Computed values

m-HfO2, complex of substitutional sulfur on the oxygen site and substitutional yttrium on the hafnium site, charge state -1, at the O site coordinated by 3 Hf at 2.04–2.14 Å; r2SCAN (remark: such values missed their lab check); initial-state O 1s binding-energy shift from the perfect crystal (one atom 3.9 Å from the defect's centre, the lower in value of 2 sorts there): -0.40 eV; initial-state O 1s binding-energy shift from the perfect crystal (one atom 3.9 Å from the defect's centre, the higher in value of 2 sorts there): -0.18 eV
HfZrO4 (Pc), Al on Hf's site next to W on Hf's site, polar orthorhombic phase, Hf and Zr in alternate (001) planes, charge +1; r2SCAN (remark: such values missed their lab check); initial-state O 1s binding-energy shift from the perfect crystal (one atom 3.7 Å from the defect's centre, the lower in value of 2 sorts there): -0.11 eV; initial-state O 1s binding-energy shift from the perfect crystal (one atom 3.7 Å from the defect's centre, the higher in value of 2 sorts there): 0.25 eV; initial-state O 1s binding-energy shift from the perfect crystal (one atom 4.1 Å from the defect's centre): 0.23 eV